When the (0 0 1) face of tetragonal vanadium(II) fluoride (VF2) (P4_2/mnm) (8.2 Å thick) is calculated with LDA+U (remark: doubtful: it includes the strain energy of another functional's geometry), the surface energy is 1.43 J m⁻².
We ran EAM (force field) on the (100) surface of PtNi4 (C2/m) (3.6 Å film) and found that its surface energy is 2.38 J m⁻².
When the (010) surface of TaWMo (Fmm2) (6.8 Å film) is calculated with GGA-PBEsol, the surface energy is 3.22 J m⁻².
When the (010) surface of Na2Te (Pnma) (4.8 Å film) is calculated with GGA-PBE, the surface energy is 0.24 J m⁻².